DFT results

Compound  Space group  Case  Theory  Remark  Result
magnesite (MgCO3)  R-3c  at 300 K  r²SCAN  -  frequency ω at which the normalized cumulative κ<sub>L</sub> of 100 nm grains reaches 50% 176 cm-1; frequency ω at which the normalized cumulative κ<sub>L</sub> of 100 nm grains reaches 90% 284 cm-1
RbLiCl<sub>2</sub>  Cmcm  -  r2SCAN+rVV10  -  phonon free energy F<sub>ph</sub>(50 K) 30 meV/atom; phonon free energy F<sub>ph</sub>(100 K) 25 meV/atom; phonon free energy F<sub>ph</sub>(200 K) 2 meV/atom; phonon free energy F<sub>ph</sub>(298 K) -32 meV/atom; phonon free energy F<sub>ph</sub>(600 K) -177 meV/atom; phonon free energy F<sub>ph</sub>(1000 K) -429 meV/atom
RbSbBrF<sub>3</sub>  P-1  electrons as charge carriers  r2SCAN + SOC  -  maximum S²σ/τ at 300 K 4.8 ×10¹⁰ W/(m K² s); maximum S²σ/τ at 600 K 12 ×10¹⁰ W/(m K² s); maximum S²σ/τ at 900 K 14 ×10¹⁰ W/(m K² s)
sodium hexanitrorhodate(III) (Na<sub>3</sub>Rh(NO<sub>2</sub>)<sub>6</sub>)  R-3m  free holes  r2SCAN + SOC  -  S at carrier concentration 1e+18 cm⁻³ and T = 900 K 807 uV/K; S at carrier concentration 1e+19 cm⁻³ and T = 900 K 608 uV/K; S at carrier concentration 1e+20 cm⁻³ and T = 900 K 410 uV/K; S at carrier concentration 1e+21 cm⁻³ and T = 900 K 208 uV/K
Tm(SO<sub>4</sub>)(OH)  P2<sub>1</sub>/c  T/K = 300  r²SCAN  -  frequency ω at which the normalized cumulative κ<sub>L</sub> of 100 nm grains reaches 50% 53 cm-1; frequency ω at which the normalized cumulative κ<sub>L</sub> of 100 nm grains reaches 90% 182 cm-1
MgAl2O4 spinel  Fd-3m  O 1s core level, reference: IrO2, in space group 136  r²SCAN  -  binding energy relative to the valence band maximum 528.36 eV; chemical shift of the core level -1.64 eV; initial-state contribution to the binding energy shift -4.42 eV; screening correction to the initial-state core-level shift 2.78 eV
lithium peroxide (Li<sub>2</sub>O<sub>2</sub>)  P-6m2  T/K = 300  r²SCAN  -  lattice thermal conductivity 6.4 W/mK; lattice thermal conductivity κ<sub>pure</sub> of isotopically pure material 6.5 W/mK; phonon thermal conductivity κ<sub>ph</sub> in grains of size 100 nm 5.8 W/mK; phonon thermal diffusivity D<sub>ph</sub> 1.7 mm²/s; volumetric specific heat at constant volume 3.72 MJ/(m³ K); heat-capacity-weighted relative anharmonic linewidth (% of phonon frequency) 6.6
Sr<sub>3</sub>MnAs<sub>3</sub>  Pnma  T/K = 300  r2SCAN+rVV10  metallic, and in good metals electrons carry most of the heat; the lattice part leaves out scattering by electrons, so may be too high  lattice thermal conductivity 1.5 W/mK; lattice thermal conductivity κ<sub>pure</sub> of isotopically pure material 1.5 W/mK; phonon thermal conductivity κ<sub>ph</sub> in grains of size 100 nm 1.2 W/mK; phonon thermal diffusivity D<sub>ph</sub> 1.0 mm²/s; volumetric specific heat at constant volume 1.44 MJ/(m³ K); heat-capacity-weighted relative anharmonic linewidth (% of phonon frequency) 1.6
Dy<sub>2</sub>OS<sub>2</sub>  Pnma  -  r²SCAN  -  Fröhlich coupling constant α for electrons 1.60; conduction-band polaron binding energy 71 meV; conduction-band polaron mass 0.70 mₑ; α<sub>h</sub> 2.42; h⁺ polaron binding energy 111 meV; hole-polaron mass m<sub>pol</sub> 2.3 mₑ
BaFeTeO<sub>6</sub>  P312  -  r2SCAN+U and HSE06  -  frequency of the most intense IR-active phonon 464 cm-1; integrated intensity of the strongest infrared absorption band 3308 km/mol; ΣI_IR 6468 km/mol; highest polar longitudinal optical phonon frequency 697 cm-1
CaLaGaO4  Pnma  holes  r2SCAN + SOC  The holes are so heavy that they may hop rather than move in bands, which the calculation assumes  S at carrier concentration 1e+18 cm⁻³ and T = 300 K 720 uV/K; S at carrier concentration 1e+19 cm⁻³ and T = 300 K 522 uV/K; S at carrier concentration 1e+20 cm⁻³ and T = 300 K 326 uV/K; S at carrier concentration 1e+21 cm⁻³ and T = 300 K 144 uV/K
double perovskite strontium aluminum tantalate  Fm-3m  electrons as charge carriers  HSE06 + SOC  -  S at carrier concentration 1e+18 cm⁻³ and T = 600 K -654 uV/K; S at carrier concentration 1e+19 cm⁻³ and T = 600 K -456 uV/K; S at carrier concentration 1e+20 cm⁻³ and T = 600 K -265 uV/K; S at carrier concentration 1e+21 cm⁻³ and T = 600 K -114 uV/K
BiPtSe  P2<sub>1</sub>3  -  PBEsol + SOC  -  room-temperature resistivity 51.0 μΩ cm
OsSi2  C2/m  -  HSE06 + SOC  -  undoped thermopower S at 300 K with relaxation time inversely proportional to the DOS -139 uV/K; undoped thermopower S at 600 K with relaxation time inversely proportional to the DOS -59 uV/K; undoped thermopower S at 900 K with relaxation time inversely proportional to the DOS -21 uV/K
BaSm<sub>2</sub>PtO<sub>5</sub>  P4/mbm  T/K = 300  r²SCAN  -  lattice thermal conductivity 3.2 W/mK; lattice thermal conductivity κ<sub>pure</sub> of isotopically pure material 3.2 W/mK; phonon thermal conductivity κ<sub>ph</sub> in grains of size 100 nm 2.6 W/mK; phonon thermal diffusivity D<sub>ph</sub> 1.3 mm²/s; volumetric specific heat at constant volume 2.38 MJ/(m³ K); heat-capacity-weighted relative anharmonic linewidth (% of phonon frequency) 2.9
GeRuSe  Pmn2<sub>1</sub>  -  r²SCAN  -  maximum e<sub>33</sub> over all directions 0.93 C/m²; piezoelectric coefficient d<sub>33</sub> maximized over crystal orientation 2.9 pC/N; maximum shear piezoelectric coefficient d 5.1 pC/N; absolute value of the hydrostatic piezoelectric modulus d<sub>h</sub> 3.8 pC/N; effective g<sub>33</sub> along the optimum direction 11.3 mV m/N; maximum thickness-mode electromechanical coupling coefficient k_t² 1.0 %
Mg<sub>2</sub>CdZn<sub>2</sub>S<sub>5</sub>  I-4m2  electrons as charge carriers  r2SCAN + SOC  -  S at carrier concentration 1e+18 cm⁻³ and T = 300 K -307 uV/K; S at carrier concentration 1e+19 cm⁻³ and T = 300 K -131 uV/K; S at carrier concentration 1e+20 cm⁻³ and T = 300 K -35 uV/K
vanadium antimonate (VSbO<sub>4</sub>)  P2<sub>1</sub>/c  -  r²SCAN  -  u<sub>rms</sub>(O) along a at 298 K 0.070 Å; u<sub>rms</sub>(O) along b at 298 K 0.074 Å; square root of the c-axis mean-square displacement (MSD) of O at 298 K 0.070 Å
SrW<sub>2</sub>O<sub>6</sub>  C2/m  -  r2SCAN+U  -  high-frequency edge of the phonon DOS 780 cm-1; frequency of the highest longitudinal optical (LO) mode at the Γ point 772 cm-1; phonon band centre 357 cm-1; Debye temperature from the mean lattice vibrational frequency 684 K; widest phononic band gap 32 cm-1; phonon zero-point energy E<sub>ZP</sub> 66.3 meV/atom
SrAl<sub>2</sub>TeO<sub>6</sub>  C2/c  -  r²SCAN  -  gravimetric heat capacity at constant volume (298 K) 0.496 J/g·K
MoO(PO<sub>4</sub>)  Cc  -  r2SCAN+U and HSE06  signs depend on the cell's orientation  piezo coefficient d31 1.9 pC/N; piezo coefficient d32 -4.5 pC/N; piezo coefficient d33 11.5 pC/N; piezo coefficient d35 17.7 pC/N
LaCu2O4  I41/a  -  r²SCAN  -  square root of the c-axis mean-square displacement (MSD) of La at 298 K 0.065 Å; rms vibrational amplitude of lanthanum in a direction perpendicular to c at 298 K 0.073 Å; square root of the c-axis mean-square displacement (MSD) of Cu at 298 K 0.060 Å; rms vibrational amplitude of copper in a direction perpendicular to c at 298 K 0.075 Å; square root of the c-axis mean-square displacement (MSD) of O at 298 K 0.071 Å; rms vibrational amplitude of oxygen in a direction perpendicular to c at 298 K 0.088 Å
CaTiSi<sub>2</sub>O<sub>7</sub>  C2  -  r²SCAN  -  high-frequency dielectric constant 3.63; ionic part of the relative permittivity 12.8; refractive index n 1.91; birefringence magnitude 0.047; sub-gap reflectivity R 0.097; electronic polarizability 14.0 Å³ per formula unit
Cu2MgF6  Pnnm  -  r²SCAN  -  single-axis rms displacement u<sub>rms</sub> (Cu, 0 K) 0.043 Å; single-axis rms displacement u<sub>rms</sub> (Mg, 0 K) 0.052 Å; single-axis rms displacement u<sub>rms</sub> (F, 0 K) 0.062 Å